transition-state theory on ωB97M(2)//ωB97M-V run on gas-phase reaction Ir(EtCp)(cod) + NH3 → Ir(NH2)(cod) + EtCpH, cod: 1,5-cyclooctadiene (remark: not checked against measurements; the saddle lies below the separated products; a species has a lower, rearranged form; the barrier from the reactants' complex may be much higher) finished: log10 of the rate per molecule in s⁻¹ under 100 Pa of the co-reactant (200 °C) = -18.7, log10 of the rate per molecule in s⁻¹ under 100 Pa of the co-reactant (300 °C) = -13.7, log10 of the rate per molecule in s⁻¹ under 100 Pa of the co-reactant (400 °C) = -10.2
transition-state theory on ωB97M-V//PBE0-D3(BJ) run on gas-phase reaction Ti(iPr)4 → TiH(iPr)3 + propene (remark: not checked against measurements) finished: log10 of the high-pressure rate constant in s⁻¹ (200 °C) = -0.2, log10 of the high-pressure rate constant in s⁻¹ (300 °C) = 2.1, log10 of the high-pressure rate constant in s⁻¹ (400 °C) = 3.8
B3LYP-D4/C-PCM run on transition state in the aqueous cleavage of the Zn-O bond of Zn(OH)(H2O)2-OGa(OH)2(H2O) (a cluster model of an oxide of In, Ga, Zn or Sn, such as IGZO or ITO) by acid hydrolysis with H3O⁺, 3 further explicit waters, etchant at 1 mol/L, hydrolysis; at this point: Zn-O breaks finished: Zn-O distance (bond to the leaving group) = 3.178 Å, magnitude of the imaginary frequency = 55 cm-1
LAK on r2SCAN geometries run on amorphous multicomponent oxide with In, Ga and Zn cations in a mole ratio of 1:2:1, O atom (bonded to 2 In, 1 Ga and 1 Zn; 3.75 Å from the defect) at interstitial H (charge -1; as a hydroxyl; nearest metals Zn at 2.5 Å, Zn at 2.5 Å, Zn at 2.5 Å, Ga at 3.2 Å and Ga at 3.2 Å) (remark: such values missed their lab check; a learned potential made the glass; metals trap two of the electrons, and in HSE06 such forms are almost never as stable as charge +1; includes a lasting rearrangement of the glass) finished: quadrupole coupling C_Q of ¹⁷O = 2.02 MHz
RPBE//rev-vdW-DF2 run on reaction RhCp(CO)2* → Rh(CO)2* + (Cp)* on Rh(111) precovered with 1.9 (Cp) per nm², in-plane cell area 1.57 nm² (remark: DFT didn't follow the whole path; the clean surface's value is doubtful; it binds differently on the clean surface) finished: energy of the transition state less that on the clean surface, both relative to the gas = 1.72 eV
transition-state theory on optB88-vdW//r2SCAN+rVV10 run on clean Pt(111) surface, reaction Ru(tmm)(CO)3 → Ru(tmm)(CO)2* + CO* (Ru(tmm)(CO)3 = tricarbonyl(trimethylenemethane)ruthenium) at a full inhibitor layer of trimethoxy(propyl)silane (bound by Si(nPr)(OMe)3 → SiC6H15O3* + ½ H2; 1.8 per nm²), less one molecule per cell,, at a gas pressure of 10 Pa, in a 1.67 nm² simulation cell (remark: not checked against measurements; the product can fall back, so it assumes a further step that takes 1 s; with estimated vibrations) finished: log10 of the net rate per site in s⁻¹, ignoring competing reactions (150 °C) = -0.5, log10 of the net rate per site in s⁻¹, ignoring competing reactions (250 °C) = -0.1, log10 of the net rate per site in s⁻¹, ignoring competing reactions (350 °C) = 0.1
B2GP-PLYP-D3(BJ)//ωB97X-D3(BJ) run on gaseous SnMe(CF3), name: methyl(trifluoromethyl)tin (remark: not checked against measurements) finished: vertical ionization energy = 9.02 eV, adiabatic ionization energy = 8.57 eV, vertical electron affinity = 1.32 eV, adiabatic electron affinity = 1.45 eV, anion vertical detachment energy = 1.51 eV
RPBE//rev-vdW-DF2 run on splitting of chemisorbed CH₃NH into adsorbed CH₂NH and a hydrogen adatom on Al-terminated Al₃Ti(110) (remark: not checked against measurements) finished: reaction energy (each species adsorbed separately) = 1.16 eV
r2SCAN on r2SCAN+rVV10 geometries run on non-crystalline InGaZnO₄, reaction Zn-O + HF → Zn-F + H-O of one molecule with one Zn-O bond, attack on Zn in one ZnO5 unit, breaking a representative 2.08 Å bond to O with 3 Zn and 1 In neighbors at 86°, 110° and 116° to that bond (remark: the same calculation in r2SCAN+rVV10 missed its lab check on reaction energies; a learned potential made the glass; other bonds change too; the search is unsure in glasses with a metal; the molecule falls apart with no barrier) finished: reaction energy (from the free gas and the empty glass, negative if favourable) = -0.31 eV
scalar-relativistic r2SCAN run on isolated neutral H–Y atom pair, μ < 0 if Y is δ−, lowest-energy electronic solution found finished: dipole moment (0.25 Å apart) = -0.16 D, dipole moment (0.3 Å apart) = -0.11 D, dipole moment (0.35 Å apart) = 0.29 D, dipole moment (0.4 Å apart) = 0.43 D, dipole moment (0.45 Å apart) = 0.51 D, dipole moment (0.5 Å apart) = 0.55 D
LAK + Boltzmann transport with a constant mean free path run on La₃Pd₄Ge₄ (space group Immm), r²SCAN geometry, a < b < c setting (remark: the same calculation in r2SCAN missed its lab check; so anisotropic that a polycrystal's value can lie far from the mean) finished: apparent carrier density from the size of the mean Hall coefficient at 295 K = 2.93 ×10²² cm⁻³, Hall mobility at 295 K per nm of mean free path = 1.16 cm²/(V s)
RPBE//r2SCAN+rVV10 run on hydroxylated α-cristobalite SiO₂(101) with 4.9 single silanols per nm², reaction O-BCl2* + H → O-BCl* + HCl (ligand's removal by a hydrogen atom; following O-H* + BCl3 → O-BCl2* + HCl; the grafted B is bonded to one O of the surface), A = 1.63 nm² per surface cell (remark: not checked against measurements) finished: activation barrier (from the adsorbed state) = 0.66 eV, transition-state energy (relative to the separated reactants) = 0.73 eV, reverse barrier (from the adsorbed products) = 0.51 eV, overall barrier (largest rise from any state to a later one, desorption included) = 0.73 eV
r2SCAN run on CdTe (space group F-43m), twin lamella three spacings thick on (111), both faces together finished: expansion normal to the fault = 0.022 Å, step in an electron's potential energy across the fault (going towards the cation face) = 0.015 eV
HSE06 run on cubic diamond (carbon), substitutional Cl (Cl_C), charge 0, spin 3/2, about C2v symmetry, nucleus: C with 3 C at 1.47 to 1.51 Å and 1 Cl at 1.73 Å, 3.03 Å from the atom with the most spin, mean of 2 alike (remark: the ground state is unsure) finished: principal ¹³C hyperfine value (smallest in size) = 34.5 MHz, principal ¹³C hyperfine value (middle in size) = 35.4 MHz, principal ¹³C hyperfine value (largest in size) = 69.8 MHz, core-polarization part of the isotropic ¹³C hyperfine coupling = -13.0 MHz
r2SCAN with semicore states run on amorphous In-Zn oxide (In:Zn = 1:1), O atom (bonded to 1 In and 3 Zn at 1.98 to 2.14 Å), defect-free, quenched sample 2 (remark: such values missed their lab check; a learned potential made the glass) finished: quadrupole coupling C_Q of ¹⁷O = -2.13 MHz
HSE06 + transition-state theory with r2SCAN prefactors run on interstitial molecular H₂ in amorphous indium zinc oxide (In:Zn = 2:1), averaged over sites neighbouring voids (remark: a learned potential made the glass; not checked against measurements; only 4 of 8 sites gave a value) finished: log10 of the lowest-barrier hop's rate per second (charge 0, from one H on metal and a hydroxyl to H2, at 100 °C) = 4.6, log10 of the lowest-barrier hop's rate per second (charge 0, from one H on metal and a hydroxyl to H2, at 250 °C) = 7.1, log10 of the lowest-barrier hop's rate per second (charge 0, from one H on metal and a hydroxyl to H2, at 400 °C) = 8.4